DFT results

Calculations on the reaction Ni(Me-amd)2(g) + 2/3 Si3H8(g) → NiSi2(s) + 2 HMe-amd(g) + 5/3 H2(g) (HMe-amd: N,N'-dimethylacetamidine, Me-amd: N,N'-dimethylacetamidinate) with r²SCAN+rVV10//rev-vdW-DF2 (remark: this method missed its lab check, putting depositions too far uphill) yield a ΔE_elec of reaction of -2.96 eV, a free energy of reaction, ΔGr, at 200 °C and a partial pressure of 1 bar for each gas of -3.85 eV, a free energy of reaction, ΔGr, at 300 °C and a partial pressure of 1 bar for each gas of -4.06 eV and a free energy of reaction, ΔGr, at 400 °C and a partial pressure of 1 bar for each gas of -4.26 eV.

Calculations on the reaction 1/2 [CoCl2]2(g) → Co(s) + Cl2(g) with r²SCAN+rVV10//rev-vdW-DF2 (remark: this method missed its lab check, putting depositions too far uphill) yield a ΔE_elec of reaction of 1.73 eV, a free energy of reaction, ΔGr, at 200 °C and a partial pressure of 1 bar for each gas of 1.59 eV, a free energy of reaction, ΔGr, at 300 °C and a partial pressure of 1 bar for each gas of 1.56 eV and a free energy of reaction, ΔGr, at 400 °C and a partial pressure of 1 bar for each gas of 1.54 eV.

Calculations on the reaction 1/2 Co2(CO)8(g) + Si2H6(g) → CoSi2(s) + 4 CO(g) + 3 H2(g) with RPBE//rev-vdW-DF2 (remark: this method missed its lab check, putting depositions too far uphill) yield a ΔE_elec of reaction of 1.28 eV, a free energy of reaction, ΔGr, at 200 °C and a partial pressure of 1 bar for each gas of -2.35 eV, a free energy of reaction, ΔGr, at 300 °C and a partial pressure of 1 bar for each gas of -3.03 eV and a free energy of reaction, ΔGr, at 400 °C and a partial pressure of 1 bar for each gas of -3.71 eV.

Calculations on the reaction 2 MoOCl3(g) + 4 HI(g) → Mo(s) + MoO2Cl2(g) + 2 I2(g) + 4 HCl(g) with optB88-vdW//rev-vdW-DF2 (remark: this method missed its lab check, putting depositions too far uphill) yield a ΔE_elec of reaction of 0.58 eV, a free energy of reaction, ΔGr, at 200 °C and a partial pressure of 1 bar for each gas of 0.47 eV, a free energy of reaction, ΔGr, at 300 °C and a partial pressure of 1 bar for each gas of 0.42 eV and a free energy of reaction, ΔGr, at 400 °C and a partial pressure of 1 bar for each gas of 0.38 eV.

Calculations on the reaction Ru(C6H6)(tmm)(g) + 4 NH3(g) → Ru(s) + C6H6(g) + 4 HCN(g) + 7 H2(g) (tmm: trimethylenemethane) with RPBE//rev-vdW-DF2 (remark: this method missed its lab check, putting depositions too far uphill) yield a ΔE_elec of reaction of 6.41 eV, a free energy of reaction, ΔGr, at 200 °C and a partial pressure of 1 bar for each gas of 0.35 eV, a free energy of reaction, ΔGr, at 300 °C and a partial pressure of 1 bar for each gas of -0.58 eV and a free energy of reaction, ΔGr, at 400 °C and a partial pressure of 1 bar for each gas of -1.53 eV.

Calculations on the reaction TaCp(CO)4(g) + 3/2 [Al(N(CH3)2)3]2(g) → Al3Ta(s) + CpH(g) + 9 CH3NCH2(g) + 4 CO(g) + 4 H2(g) with RPBE//rev-vdW-DF2 (remark: this method missed its lab check, putting depositions too far uphill) yield a ΔE_elec of reaction of 13.90 eV, a free energy of reaction, ΔGr, at 200 °C and a partial pressure of 1 bar for each gas of 0.63 eV, a free energy of reaction, ΔGr, at 300 °C and a partial pressure of 1 bar for each gas of -1.75 eV and a free energy of reaction, ΔGr, at 400 °C and a partial pressure of 1 bar for each gas of -4.12 eV.

Calculations on the reaction RuCl2(CO)3(g) + 3 [Al(CH3)2Cl]2(g) → RuAl2(s) + 4 Al(CH3)Cl2(g) + 3 CO(g) + 8 CH3(g) with r²SCAN+rVV10//rev-vdW-DF2 (remark: this method missed its lab check, putting depositions too far uphill) yield a ΔE_elec of reaction of 15.70 eV, a free energy of reaction, ΔGr, at 200 °C and a partial pressure of 1 bar for each gas of 6.95 eV, a free energy of reaction, ΔGr, at 300 °C and a partial pressure of 1 bar for each gas of 5.35 eV and a free energy of reaction, ΔGr, at 400 °C and a partial pressure of 1 bar for each gas of 3.78 eV.

With rev-vdW-DF2, we obtain for WF6(g) + 7/6 Si3H8(g) → WSi2(s) + 3/2 SiF4(g) + 14/3 H2(g) (remark: this method missed its lab check, putting depositions too far uphill) a ΔE_elec of reaction of -6.51 eV, a free energy of reaction, ΔGr, at 200 °C and a partial pressure of 1 bar for each gas of -8.46 eV, a free energy of reaction, ΔGr, at 300 °C and a partial pressure of 1 bar for each gas of -8.82 eV and a free energy of reaction, ΔGr, at 400 °C and a partial pressure of 1 bar for each gas of -9.20 eV.